Simulation summary

Calculations on orthorhombic beryllium silicon nitride with MPB, on r2SCAN with the gap of HSE06 yield a smallest distance between the centers of two waveguides for 532 nm light of 918 nm.
Calculations on zircon-type hafnium orthosilicate with MPB, on r2SCAN with the gap of HSE06 yield a smallest distance between the centers of two waveguides for 532 nm light of 1120 nm.
Calculations on MgGa2SnN4 (space group I-42m) with MPB, on r2SCAN with the gap of HSE06 yield a smallest distance between the centers of two waveguides for 532 nm light of 636 nm.